DFT results

| formula | symmetry | method | result |
|---|---|---|---|
| GdB$_2$O$_4$(OH) | No. 14 | DFT-r2SCAN | maximum on-site magnetic moment 6.85 Bohr magnetons; spontaneous magnetization 0.00 T; energetic preference for ferromagnetism over the lowest-lying alternative ordering -1 meV per magnetic atom |
| trirutile Ta$_2$VO$_6$ | - | r²SCAN+U | theoretical density 8.09 g/cm^3; E$_{compound}$ − E$_{competing}$ phases -60 meV atom⁻¹ |